monoclinic HfO2 [P21/c], Au on Hf's site, net spin 1 μB at charge -4 and 0 μB at charge -5 / DD-r2SCAN (remark: it has rearranged away from the named sites; one charge is never the lowest (negative U); an unsure charge correction; the host also self-traps holes; such values missed their lab check) / full width at half maximum of the emission band at 0 K for hole capture at charge -5 0.46 eV